Crystal	Symmetry	Case	Method	Remark	Electron affinity [eV]
SnTiO3 (010)	P2_1/m	3.7 Å slab	r2SCAN	-	3.18
BaTeSe2 (001)	C2/c	7.2 Å slab	r2SCAN	-	3.80
orthorhombic perovskite BaHfS3 (001)	-	3.5 Å slab	PBEsol	-	4.08
Ga3NP2 (100)	I-4m2	3.6 Å slab	HSE06	-	3.56
Cd4ZnSe2Te3 (010)	Imm2	8.8 Å slab	HSE06	-	3.77
Sc2Se3 (100)	P2_1/m	13.0 Å slab	PBEsol	-	5.57
alpha-GaF3 (10-10)	-	7.2 Å slab	HSE06	-	4.80
SrTa2O6	P-31m	(10-11) surface, 10.4 Å film	r2SCAN	-	2.58
MgGa2SiN4 (100)	I-42m	4.5 Å slab	HSE06	-	5.85
UO2F2	-	atomically thin sheet	LDA+U+SOC	-	5.69
In2W3O12 (100)	Pbcn	13.5 Å slab	HSE06	-	3.70
Pb5SnS6 (110)	P2/m	7.2 Å slab	HSE06	-	3.86
ZnPSeS2	C2/m	atomically thin sheet, N = 2 layers	r2SCAN+D3(BJ)	-	3.77
ordered PtSe1.5Te0.5	Pm	atomically thin sheet, 1L nanosheet	r2SCAN+D3(BJ)	doubtful	4.10
NbVO5 (010)	P2_1/m	5.5 Å slab	r2SCAN+D3(BJ)	-	4.94
Cd2ZnSe3 (10-10)	P31m	12.6 Å slab	HISS	-	3.97